| compound | space group | system | theory | shortest distance between the two W atoms [Å] |
|---|---|---|---|---|
| Pd7WAl16 | Fmmm | closely spaced dopants | DFT-r2SCAN | 3.319 |
| Hf11WO3 | P1 | close pair | DFT-PBEsol | 3.420 |